First-principles data

CrOF [Pmmn] was studied in r²SCAN+rVV10, where its enthalpy of formation equals -2.73 eV per atom.
Within r²SCAN+U, TiMnLiO4 [P4322] is found to have an enthalpy of formation of -2.64 eV per atom.
Th4Si3S [I4/mmm] was studied in r²SCAN+rVV10, where its enthalpy of formation equals -1.10 eV per atom.
Within r²SCAN+U, Fe5Cu2Li5O12 [C2] is found to have an enthalpy of formation of -1.72 eV per atom.
Cs2BaBr4 [I-42d] was studied in r²SCAN+rVV10, where its enthalpy of formation equals -2.25 eV per atom.
AcSeBr [P21/c] was studied in r²SCAN+rVV10, where its enthalpy of formation equals -2.36 eV per atom.
When GeO (phase not stated) is measured, the formation enthalpy is -62.6 kcal/mol, or -1.36 eV/atom (298.15 K, brown form). Within r²SCANh, GeO [P212121] is found to have an enthalpy of formation of -1.16 eV per atom.
Mn6Li5O12 [P1] was studied in r²SCAN+U, where its enthalpy of formation equals -2.12 eV per atom.
Within r²SCAN+rVV10, ordered Mg0.25Zn0.75S [I-42m] is found to have an enthalpy of formation of -1.13 eV per atom.
Dy3Co2Ga9 [Immm] was studied in DFT-r2SCAN, where its enthalpy of formation equals -0.55 eV per atom.
Within HSE06+D3, AlLa3Se6 [Cmc21] is found to have an enthalpy of formation of -1.99 eV per atom.
When TiMn2O4 (tetragonal, P4122) is measured, the formation enthalpy is -1750 kJ/mol (298 K). Within r²SCAN+U, spinel TiMn2O4 [Fd-3m] is found to have an enthalpy of formation of -2.56 eV per atom.
Within vdW-DF3-opt2, monoclinic NbTe2 [C2/m] is found to have an enthalpy of formation of -0.46 eV per atom.
Within DFT-r2SCAN, Ga2V3TiC2 [P3m1] is found to have an enthalpy of formation of -0.65 eV per atom.
Within DFT-r2SCAN, RuGaO4 [Cmmm] is found to have an enthalpy of formation of -1.45 eV per atom.
InMgAgSe3 [Cm] was studied in DFT-r2SCAN, where its enthalpy of formation equals -0.83 eV per atom.
MgSrBaO3 [C2/c] was studied in DFT-HSE06, where its enthalpy of formation equals -2.64 eV per atom.
ThCuTlSe3 [Cmcm] was studied in DFT-r2SCAN, where its enthalpy of formation equals -1.24 eV per atom.
Measurements on Dy2O3 (Ia-3) find a formation enthalpy of -1863.1 kJ/mol, or -3.8619 eV/atom (298 K). B-type Dy2O3 was studied in r²SCAN+rVV10, where its enthalpy of formation equals -3.94 eV per atom.
AlB2-type YB2 was studied in DFT-r2SCAN, where its enthalpy of formation equals -0.64 eV per atom.
Co7Pt [Fm-3m] was studied in DFT-r2SCAN, where its enthalpy of formation equals -0.01 eV per atom.
Within DFT-r2SCAN, Ca2Ga2SiO8H2 [I-42m] is found to have an enthalpy of formation of -2.48 eV per atom.
SrSn2P2 [R-3m] was studied in DFT-HSE06, where its enthalpy of formation equals -0.55 eV per atom.
Experimentally, Zn2SiO4 (R-3) has a formation enthalpy of -1644 kJ/mol. Zn2SiO4-III [Pnma] was studied in DFT-r2SCAN, where its enthalpy of formation equals -2.25 eV per atom.
IrHoSi2 [Cmcm] was studied in DFT-r2SCAN, where its enthalpy of formation equals -1.00 eV per atom.
Within r²SCAN+rVV10, Y4Te3Se2S2 [C2/m] is found to have an enthalpy of formation of -1.91 eV per atom.
Within DFT-r2SCAN, Pd7Fe5 [C2/m] is found to have an enthalpy of formation of -0.11 eV per atom.
In3VO6 [R-3] was studied in r²SCAN+U, where its enthalpy of formation equals -2.05 eV per atom.
Sc2MgS3 [P-3m1] was studied in DFT-r2SCAN, where its enthalpy of formation equals -1.96 eV per atom.
Within DFT-r2SCAN, PtSmGe2 [Immm] is found to have an enthalpy of formation of -0.97 eV per atom.
Within r²SCAN+U, Sn2FeMgO6 [P1] is found to have an enthalpy of formation of -2.06 eV per atom.
LaScPt2Ge2 [P-3m1] was studied in DFT-r2SCAN, where its enthalpy of formation equals -1.20 eV per atom.